First-principles data

compound; space group; method; ΔHf [eV atom⁻¹]
Y4As2Se3; P-3m1; r2SCAN+D4; -1.93
A-site-ordered perovskite CaCu3V4O12; -; DFT (r2SCAN); -2.20
In3Te2; R-3m; r2SCAN+rVV10; -0.34
Ag3In4O8; P2/m; DFT (r2SCAN); -1.19